Simulation summary

formula, case, theory, Cu 4s component of the MO hosting the attached electron after geometry relaxation of the anion [%], O 2p component of the MO hosting the attached electron after geometry relaxation of the anion [%], Cu 3d component of the MO hosting the attached electron after geometry relaxation of the anion [%], fraction of the excess-electron orbital not spanned by the occupied free-atom shells at the anion equilibrium geometry [%], RMS orbital radius of the additional electron in the relaxed negative ion [angstrom]
gaseous Cu(OtBu), name: (tert-butoxo)copper, ωB97M-V//ωB97X-D3(BJ), 71, 8, 4, 14, 2.3